Simulation summary

Task: estimate the transition-state theory on optB88-vdW//r2SCAN+rVV10 result for the reaction O-[C3H9Si]* + Hf(OtBu)4 → O-Hf(OtBu)3* + [C3H9Si]OtBu (Hf(OtBu)4 = tetrakis(tert-butoxo)hafnium) at a full inhibitor layer of (dimethylamino)trimethylsilane (bound by SiMe3(NMe2) + H* → SiC3H9* + C2H7N; 2.5 per nm²) on a-HfO2 with a surface OH coverage of 6.7 per nm² (in-plane cell area 1.19 nm², pressure of the gas 10 Pa) (remark: not checked against measurements; crowded by its periodic images; one patch of a glass that a learned potential made; with estimated vibrations).
Answer: log10(r_net / s⁻¹) per site at 150 °C, competing reactions neglected -14.9, log10(r_net / s⁻¹) per site at 250 °C, competing reactions neglected -13.3 and log10(r_net / s⁻¹) per site at 350 °C, competing reactions neglected -12.2